DFT results

Li$_6$Cl$_2$I$_3$Br [P1] | HSE06 (remark: doubtful: it includes the strain energy of another functional's geometry) | energy of mixing from Li3ClI2 and Li3ClBr2 in the Imm2 structure: 3.401 meV/atom
Li$_6$Cl$_2$IBr$_3$ [P1] | PBEsol+D3 (remark: doubtful: it includes the strain energy of another functional's geometry) | energy of mixing from Li3ClI2 and Li3ClBr2 in the Imm2 structure: 2.207 meV/atom